Simulation summary

DFT-PBEsol gives CsK₂ (Fd3̄m, no. 227) a shear modulus of 2 GPa and a Young's modulus of 4 GPa. DFT-PBEsol predicts that Pd₃Pb (Pm3̄m, no. 221) has a computed band gap of 0.00 eV.